the study of adsorption in HSE06 (starting from r2SCAN's structures) gives the cubic NiHfW$_{3}$O$_{12}$ (100) surface (P2$_{1}$3) an OH adsorption energy (HSE06) of 1.30 eV.